Calculations on a selenium-for-carbon substitution (SeC) in 4H-SiC (4H, C h-site, charge state 0, defect density 1e20 cm-3, isotropic average) with HSE06 (partly with r2SCAN force constants) + T-matrix and Boltzmann transport (remark: the same calculation in r2SCAN missed its lab check; from a small supercell, whose images affect the defect strongly) yield a decrease in the lattice contribution to the thermal conductivity at 300 K of 63 % and an additional thermal resistivity at 300 K of 3.6 m K/kW. Calculations on Se on C's site in C [Fd-3m] (charge +2, no free-carrier scattering, 1e20 defects/cm³) with HSE06 (partly with r2SCAN force constants) + T-matrix and Boltzmann transport (remark: the same calculation in r2SCAN missed its lab check on dopants that give free carriers; from a small supercell, whose images affect the defect strongly) yield a decrease in the lattice contribution to the thermal conductivity at 300 K of 76 % and an additional thermal resistivity at 300 K of 1.2 m K/kW. Calculations on a phosphorus-for-antimony substitution (PSb) in GaSb (charge state 0, 1×10²⁰ defects per cm³) with HSE06 (partly with r2SCAN force constants) + T-matrix and Boltzmann transport (remark: the same calculation in r2SCAN missed its lab check) yield a decrease in the lattice contribution to the thermal conductivity at 300 K of 28 % and an additional thermal resistivity at 300 K of 9.5 m K/kW. Calculations on Pt on Al's site in wurtzite AlN [P63mc] (charge -3, Pt relaxed off the site, no free-carrier scattering, 1e20 defects/cm³, averaged over directions) with PBEsol (partly with r2SCAN force constants) + T-matrix and Boltzmann transport (remark: the same calculation in r2SCAN missed its lab check on dopants that give free carriers; the defect's scattering is probably a little low) yield a decrease in the lattice contribution to the thermal conductivity at 300 K of 78 % and an additional thermal resistivity at 300 K of 11 m K/kW.